Within AFQMC on the volume (with the RPA's size correction), SnP$_{2}$Se$_{6}$ (R3, rhombohedral) is found to have a V$_{0}$ (AFQMC) of 25.99 Å³/atom and a relative AFQMC correction to the equilibrium volume of 1.0 %.